1. CsGeBrI$_2$ in #123: PET-MAD-S 1.6 (machine-learned potential) Hill shear modulus 11.83 GPa, E$_{VRH}$ 29.81 GPa, elastic modulus C$_{11}$ 44.22 GPa, elastic modulus C$_{12}$ 5.27 GPa, elastic modulus C$_{13}$ 10.82 GPa, elastic modulus C$_{33}$ 44.12 GPa
2. BaSrTi$_2$O$_6$ in #38, (001)-plane biaxial strain: -1.2%: r²SCAN (remark: without LO-TO splitting) highest phonon wavenumber at q = 0 (without LO–TO splitting) 759 cm^-1
3. GeSi$_3$C in #160: GFN1-xTB (tight binding) electronic DOS in a window of about ±0.2 eV centered on the Fermi energy 0.083 states/eV per atom, Hill shear modulus 37.89 GPa, E$_{VRH}$ 100.4 GPa, elastic modulus C$_{11}$ 131.1 GPa, elastic modulus C$_{12}$ 77.50 GPa, elastic modulus C$_{13}$ 59.86 GPa
4. Al$_2$PSb in #160, under uniaxial strain of -3% in the [0001] direction, other dimensions fixed: GLLB-SC calculated minimum vertical band gap 1.356 eV